Q: What does r²SCAN+rVV10 give for ordered CuTe$_{0.5}$S$_{1.5}$ (space group Cm)?
A: The net magnetization is 0.0 μB/atom.

Q: What does rev-vdW-DF2 give for K2Ta3I6Cl3 (space group C2/m)?
A: The crystallographic density D$_{x}$ is 5.31 g cm⁻³.

Q: What does r²SCAN give for NiAl$_{2}$GeO$_{6}$ (space group R3)?
A: The max. atomic moment is 1.63 μ_B and the ferromagnetic stabilization energy relative to the lowest competing magnetic order is -1 meV per magnetic atom.

Task: estimate the r²SCAN+U fit to orders, mean field result for Ca3FeO4 (space group R-3m) (transition: Curie).
Answer: mean-field T$_{C}$ from exchange constants fitted to the energies of magnetic configurations 89 K

Task: estimate the r²SCAN result for Cu2TiGa (space group Fm-3m).
Answer: shear modulus 52 GPa and Young modulus 141 GPa

Q: What does r²SCAN give for CaCu(CO3)2 (space group P-1)?
A: The crystallographic density D$_{x}$ is 3.43 g cm⁻³, the E$_{compound}$ − E$_{competing}$ phases is 2 meV/atom and the E$_{coh}$ per atom is 5.62 eV atom⁻¹.

Q: What does r²SCAN+rVV10 give for AgErTe$_{2}$ (space group P3m1)?
A: The mean atomic volume is 31 Å^3/atom.

Q: What does GGA-PBE give for Ti$_{4}$Rh (space group I4/m)?
A: The net magnetization is 0.0 μB/atom.

Q: What does r²SCAN+rVV10 give for Rb2AgP (space group Cmcm)?
A: The heat of formation is -0.4 eV atom⁻¹.

Task: estimate the r²SCAN+rVV10 result for CuCrZr$_{2}$Se$_{4}$ (space group P$\bar{3}$m1).
Answer: crystallographic density D$_{x}$ 6.63 g cm⁻³, E$_{compound}$ − E$_{competing}$ phases 144 meV/atom, E$_{coh}$ per atom 4.87 eV atom⁻¹ and density of states at the Fermi level 0.29 per eV per atom

Q: What does r²SCAN+U give for Na$_{5}$Ni$_{2}$F$_{12}$ (space group C2) (remark: the magnetic order is undecided)?
A: The max. atomic moment is 0.89 μ_B, the μ$_{0M}$ is 0.05 T and the ferromagnetic stabilization energy relative to the lowest competing magnetic order is 0.0 meV per magnetic atom.

Q: What does r²SCAN+U, with Ce³⁺ and U = 5 eV give for CeMg5As4 (space group P-3m1) (U: 5, valence: 3)?
A: The r2SCAN+U band gap including 4f electrons is 0.00 eV.